First-principles data

A Ge atom (bonded to 1 Si at 2.42 Å and 2 Ge at 2.45 to 2.60 Å; 2.0 Å from the defect's centre; 4.9 Å into the Si0.5Ge0.5 from the interface) at a Si vacancy (charge 0; 3.5 Å into the Si0.5Ge0.5 from the interface) in a stack of pseudomorphic Si0.5Ge0.5 layer on the Si(001) substrate was studied in HSE06 ΔSCF (remark: atoms' shifts narrowly missed their lab check; one small model of the interface), where its Ge 2p core-level shift (CLS) referenced to the same atom in the defect-free cell equals -0.05 eV.
Si-site P adjacent to Si-site Mg in β-Si3N4 (charge +1, spin 1, about C1 symmetry, nucleus: Si with 4 N at 1.71 to 1.74 Å, 4.57 Å from the atom with the most spin) was studied in PBEsol on HSE06 geometries (remark: the isotropic part lacks core polarization), where its ²⁹Si isotropic hyperfine coupling constant equals 6.13 MHz and its axial spin-dipolar term b of the ²⁹Si A-tensor (A∥ = a_iso + 2b) equals 0.07 MHz.
Within rev-vdW-DF2, Ir(acac)(CO)_ad → Ir(acac)_ad + CO_ad on iridium (100) (acac: acetylacetonate) is found to have a d(Ir–C) at the transition state for the bond being cleaved of 2.50 Å, a transition-state imaginary-mode wavenumber with immobile slab atoms, sign dropped of 79 cm⁻¹, a Bader charge on the adsorbate in the transition state (net) of -0.48 e and a ZPE correction to the forward barrier of -0.02 eV.
the polar Pca2₁ phase of HfO2 with 6.25 cat.% Ba and 6.25 cat.% W (zero stress, single Hf28Ba2W2O64 SQS, homogeneous polarization switching via the tetragonal phase) was studied in r²SCAN+rVV10 (remark: this method missed its lab check; real films switch at far lower fields), where its intrinsic coercive field for forward switching, from the steepest slope of the energy path equals 6.1 MV/cm and its intrinsic coercive field from the maximum slope of the switching path, backward equals 6.6 MV/cm.
Within r²SCAN-D4/SMD//B3LYP-D4, the SiF3(SiH2F) + H2O2 reaction yielding SiF3(OSiH2F) + H2O in water (1 M in pure H2O, no dissociation, no explicit solvent waters) (remark: checked against only a few measurements) is found to have a ΔG_rxn at 25 °C of -569.2 kJ mol⁻¹.
the surface reaction CH3OH* → CH2OH* + H* on the (211) face of rhodium at an initial methylcyclopentadienyl (MeCp) coverage of 1.7 nm⁻² (A = 1.78 nm²) was studied in RPBE//rev-vdW-DF2 (remark: the layer has a lower arrangement that the search missed; any barrier to entering the layer is left out), where its saddle-point energy with respect to the gaseous reactant equals 0.60 eV.
Within HSE06-D3(BJ)//r²SCAN+rVV10, the reaction SiH2Cl* → SiHCl* + H* (decomposition of an adsorbed fragment; the group's H moves to a surface Ge atom that is bonded to its site, and its Si atom bonds to a surface Ge atom that is bonded to its site) at neighbouring atoms of two dimers in one row (Ge-SiH2Cl and Ge-Cl) on clean Ge(001)-(2×1) apart from the reaction site (surface supercell of 2.56 nm²) (remark: not checked against measurements; the reference surface relaxed to a lower form) is found to have a reaction energy to the product, at the best site found of -0.06 eV.
Within HSE06, Al-site Ir in corundum (Al2O3) (charge -2, spin 1, about C3 symmetry, nucleus: O with 3 Al at 1.77 to 1.89 Å and 1 Ir at 2.13 Å, 2.13 Å from the atom with the most spin, mean of 3 alike) (remark: this charge is never the stable one) is found to have a principal component of A(¹⁷O) with the smallest absolute value of -18.2 MHz, a ¹⁷O HFC principal value Aii (second largest in magnitude) of -18.7 MHz, a largest-magnitude principal value of the ¹⁷O hyperfine tensor of -33.2 MHz and an A_iso^core(¹⁷O) of 3.29 MHz.
Within rev-vdW-DF2, the cleavage of adsorbed BN(C(CH3)(NCH3))(CH3) into surface-bound N,N'-dimethylacetamidinate and B* on the (0001) face of cobalt (Me-amd: N,N'-dimethylacetamidinate) (remark: this method missed its lab check) is found to have an Ea from the adsorbed reactant of 1.52 eV.
Within r2SCAN, a Ga atom (bonded to 5 O; 3.31 Å from the defect) at an O vacancy holding one H (charge -1; as H on metal; the missing O was bonded to 3 Ga; nearest metals Ga at 1.7 Å, Ga at 1.8 Å, Ga at 2.2 Å, Zn at 2.9 Å and Ga at 3.1 Å) in a-GaZnO (Ga:Zn = 2:1) (remark: such values missed their lab check; a learned potential made the glass; metals trap two of the electrons) is found to have a NQCC C_Q for Ga-71 of 10.1 MHz and a η (EFG) of 0.89.
Within PBE0-D3(BJ)/SMD//B3LYP-D4, the wet-etch step in which aqueous F⁻ together with NH4⁺ breaks the Ge-Si bond of GeH(SiH3)(OH)-SiH3 (cluster model for SiGe) (3 additional explicit water molecules, 1 M preassociated etchant, direct pathway without adduct formation) (remark: this method missed its lab check; rough, as its top isn't a saddle; ωB97M-V's barriers for Ge and SiGe are far above those from measured etch rates) is found to have a Gibbs energy of activation at 25 °C taken as the largest increase from the reactants or any preceding minimum of 136.2 kJ mol⁻¹ and a log10 of the per-bond transition state theory rate in s⁻¹ at 25 °C with 1 M preformed etchant complex of -11.1.
Within HSE06 on r²SCAN geometries, a Zn atom (bonded to 4 O; 3.80 Å from the defect) at interstitial H (charge -1; as a hydroxyl; nearest metals Zn at 2.5 Å, Zn at 2.6 Å, Zn at 2.7 Å, In at 2.9 Å and Zn at 3.2 Å) in a-InZnO (In:Zn = 1:1) (remark: such values missed their lab check; a learned potential made the glass; it may ionize in a larger cell; metals trap two of the electrons, and in HSE06 such forms are almost never as stable as charge +1) is found to have a zinc-67 quadrupolar coupling C_Q of 35.4 MHz.
A C atom (bonded to H and 2 C; one of 5 alike) of intact adsorbed phenol on clean NiAl(110) (adsorbed at a surface density of 1.08 × 10¹⁴ per cm²) was studied in RPBE ΔSCF on r²SCAN+rVV10 geometries (remark: not checked against measurements), where its core-level C 1s binding-energy shift (relative to C bonded to H and 2 C in gaseous phenol, a mean over 5 such atoms, after adding the adsorbate-free surface's work function) equals -0.94 eV.
Within DD-PBE0 on HSE06 geometries, Y on Hf's site next to a vacancy of O in HfO2 (space group Pca21) (charge 0, spin 1/2, on the O site with 3 Hf at a mean 2.10 Å, about C1 symmetry, nucleus: O with 3 Hf at 2.07 to 2.16 Å and 1 Y at 3.01 Å, 4.76 Å from the atom with the most spin) (remark: the electron may be partly the host's own; the sign means little, as η is near 1) is found to have an oxygen-17 quadrupole coupling constant (QCC) of 1.30 MHz.
An O atom (bonded to 1 Ga and 2 Zn; 3.72 Å from the defect) at an O vacancy (charge +2; the missing O was bonded to 2 Ga and 1 Zn; nearest metals Zn at 2.1 Å, Ga at 2.1 Å, Ga at 2.5 Å, Ga at 3.1 Å and Ga at 3.7 Å) in a-GaZnO (Ga:Zn = 1:1) was studied in r2SCAN (remark: not checked against measurements; a learned potential made the glass; includes a lasting rearrangement of the glass; without the cell's charged background, about 0.2 eV higher per unit of positive charge; with the core hole its sign may differ), where its initial-state O 1s core-level shift (CLS) from the mean O binding energy in the defect-free film equals -0.15 eV and its initial-state chemical shift of the O 1s XPS binding energy from the same atom's defect-free value equals 0.03 eV.
an extra F atom in amorphous Cu50Ta50 (mean over cells, at the highest saddle of the easiest endless path) was studied in r2SCAN (remark: a learned potential made the glass), where its first-neighbour distance of F equals 2.07 Å and its F coordination number equals 4.3.
Within r2SCAN, a freestanding (10-10) thin film (t = 1.94 nm) of hexagonal Al3Ir intermetallic (space group P6_3/mmc, No. 194) (16 atomic planes thick, aluminum outermost on each side) (remark: not checked against measurements; partly reconstructed from the ideal cut) is found to have an energy per atom relative to the bulk crystal at 0 K (excess atoms referenced to Al metal) of 0.143 eV/atom and a surface energy per nominal area at 0 K (excess atoms referenced to Al metal) of 1.45 J/m2.
Within DD-r²SCAN, Si-site Mg adjacent to a C antisite on the Si site in 4H-SiC (ground-state structure at each charge state q) (remark: not checked against measurements) is found to have a minimum principal component of the elastic dipole tensor, charge state -2, Fermi level at the valence band maximum (positive for expansion) of -6.5 eV, a middle of the three eigenvalues of the elastic dipole P, charge state q = -2, Fermi level pinned at the VBM, P > 0 for expansion of -1.9 eV and a largest principal value of the elastic dipole tensor in charge state -2 with the Fermi level at the VBM (positive for lattice expansion) of 0.6 eV.
Si-site Re in zinc-blende SiGe (an ordered alloy, charge 0, spin 1/2, about D2d symmetry, nucleus: Si with 4 Ge at 2.40 to 2.41 Å, 3.94 Å from the atom with the most spin, mean of 4 alike) was studied in HSE06 (remark: the isotropic part lacks core polarization), where its ²⁹Si A-tensor principal component of least magnitude equals 5.96 MHz, its median-magnitude eigenvalue of A(²⁹Si) equals 6.26 MHz and its ²⁹Si HF tensor principal value Aii (largest in magnitude) equals 7.40 MHz.
An O atom (bonded to 3 Ga; 3.37 Å from the defect) at interstitial H (charge -1; as a hydroxyl; nearest metals Ga at 2.5 Å, Ga at 2.6 Å, Ga at 2.9 Å, Ga at 3.2 Å and Ga at 3.2 Å) in amorphous Ga2O3 was studied in HSE06 on r²SCAN geometries (remark: such values missed their lab check; a learned potential made the glass; it may ionize in a larger cell; metals trap two of the electrons), where its ¹⁷O quadrupole coupling constant (C_Q) equals 5.86 MHz.
The band of the Al-C stretch of CH3 bonded to Al (one mode per cell) at the reacting site before the step AlMe2* → AlMe* + Me* (earlier: AlMe3 monomer dissociates at its bond to Me) on bare Ru(0001) surface (simulation cell of 1.0 nm²) was studied in r²SCAN+rVV10 (remark: not checked against measurements; one Me had left the Al atom beforehand, which the equation doesn't show; other bonds also changed, which the equation doesn't show), where its absolute IR intensity A per cell (E-field perpendicular to the surface) equals 30 km/mol.
Within HSE06, Ga-site Fe adjacent to Ga-site B in wurtzite GaN (space group P6_3mc, No. 186) (ground-state structure at each charge state q) (remark: not checked against measurements) is found to have a (0/1-) CTL above the VBM of 2.58 eV, a d(ET − EV)/dp, 0/-1 level of 12 meV/GPa and a d[EC − ε(0/-1)]/dP of 26 meV/GPa.
TiCl3(ads) → TiCl2(ads) + Cl(ads) on Ti5Si3(0001) with mixed Si/Ti termination was studied in harmonic transition-state theory on RPBE//rev-vdW-DF2 (remark: the program warned about an electronic state), where its log10 kf(200 °C) in s⁻¹ equals 8.0, its log10 kf(300 °C) in s⁻¹ equals 8.8, its log10 kf(400 °C) in s⁻¹ equals 9.4 and its log10 of the reverse reaction rate per site in s⁻¹ at unit coverages and 300 °C equals 5.4.
Within RPBE//rev-vdW-DF2, Cu(hfac)(cod) adsorbed on Al-terminated θ-CuAl2(001) precovered with 21.9 Cu per nm² (1.83 nm² cell, cod: 1,5-cyclooctadiene, hfac: hexafluoroacetylacetonate) (remark: the same calculation in rev-vdW-DF2 missed its lab check on clean surfaces; the surface itself rearranges; the layer rearranges into a lower form than its reference; an adsorbed state may be short-lived; it may split as it lands; a bond is so stretched that an adsorbate may be little more than its pieces; the layer is metastable; the clean surface was searched harder than the layer) is found to have a change in E_ads with respect to the pristine surface (positive = less strongly bound) of 0.99 eV.